Simulation summary

Pt2NiCu9 (Cmmm), neutral Cu vacancy (site 3 of 4), 24-atom cell
functional: rMS-RPBEl
density of states within about 0.4 eV of the Fermi energy: 0.654 states/eV per atom

fluorite-type nickel disilicide, substitutional Cd impurity at the Si site, 1 of 32 replaced
functional: PBEsol
remark: doubtful
density of states within about 0.4 eV of the Fermi energy: 0.306 states/eV per atom